Formula	Space group	System	Functional	Result
La4Sc	-	film with its surfaces parallel to the (110) planes, film thickness ~8 Å, {100}-oriented with respect to the parent cubic axes, Y in place of the outermost La	PBEsol	computed band gap 0.00 eV
monoclinic YScC3N6	Cm, #8	-	PBEsol	volume 11.6 Å³ per atom